## tetragonal NaLiCl2 (space group P4/mmm, tetragonal)
B3LYP results
calculated lowest direct bandgap: 7.167 eV

## monoclinic BaSeO3 (space group P21/m, monoclinic)
GGA-PBEsol results
calculated lowest direct bandgap: 3.716 eV

## cubic LaAlO3 (space group Pm-3m)
GW (G0W0@PBE) results
calculated lowest direct bandgap: 4.918 eV
experiment: LaAlO3 (perovskite, R-3c): band gap = 5.6 eV

## monoclinic SnPbSeTe (space group P21/m, monoclinic), +2.4% (100) biaxial strain
HSE results
remark: doubtful: the step to a band edge, which was taken from another method's bands, may not hold here
calculated lowest direct bandgap: 0.577 eV